DFT results

Task: estimate the DFT-PBE result for cubic RbCdF3 (Pm-3m, cubic).
Answer: lowest optical phonon at the zone centre (negative if imaginary) 56.44 cm⁻¹ and mean electronic relative permittivity 2.388

Task: estimate the r²SCAN+rVV10 result for orthorhombic ordered Sn0.5Si0.5O2 (Cmmm, orthorhombic) (+1.5% biaxial strain in the (010) plane).
Answer: hole mass (harmonic mean over directions) 1.355 m_e, energy relative to the unstrained cell 10.16 meV/atom and mean in-plane stress, positive in tension 11.07 GPa

Task: estimate the SevenNet-0 (machine-learned potential) result for orthorhombic CoNiGeSi (Pmn21, orthorhombic).
Answer: shear modulus (Hill average) 39.30 GPa, Young's modulus (Hill average) 109.2 GPa, Poisson's ratio (Hill average) 0.389, longitudinal speed of sound in a polycrystal 5.488 km/s, transverse speed of sound in a polycrystal 2.339 km/s and elastic Debye temperature 338.1 K

Q: What does rev-vdW-DF2 give for AlBN2 (P-6m2)?
A: The volume is 12 Å³/atom.

Q: What does PBE0@PBE give for rhombohedral AgNO3 (R3m, rhombohedral)?
A: The computed band gap is 4.3 eV.

Task: estimate the DFT-PBE result for monoclinic Sn2CSi5 (Cm, monoclinic).
Answer: energy of formation 0.4 eV/atom

Q: What does DFT-PBEsol give for monoclinic ordered Mg0.25Zn0.75O (Cm, monoclinic) (-1% uniaxial strain along [001])?
A: The volume is 12 Å³/atom.

Q: What does DFT-PBEsol give for orthorhombic ordered SrHf0.5Zr0.5O3 (Pmm2, orthorhombic) (at 6 GPa)?
A: The longest distance from O to its first shell of neighbours is 2.090 Å and the change in volume is -3.432 %.

Q: What does DFT (LDA) give for rhombohedral ordered Ti0.6Zr0.4N (R-3m, rhombohedral)?
A: The density of states within about 0.2 eV of the Fermi level is 0.388 states/eV per atom.

Task: estimate the WC result for Heusler MnCo2Sb.
Answer: mean Fermi velocity 3.620 10⁵ m/s and largest spin moment on one atom 3.327 μB

Task: estimate the DFT-PBE result for tetragonal Mn2ZnAl (P4/mmm, tetragonal) (+0.8% uniaxial strain along [001]).
Answer: density of states within about 0.2 eV of the Fermi level 0.682 states/eV per atom, mean Fermi velocity 3.755 10⁵ m/s, spin polarisation near the Fermi level -46.55 % and largest spin moment on one atom 2.553 μB

Task: estimate the MACE-MPA-0+D3(BJ) (machine-learned potential) result for Ga2SeS (P-6m2) (P-6m2 order with 0% unlike pairs).
Answer: volume 23 Å³/atom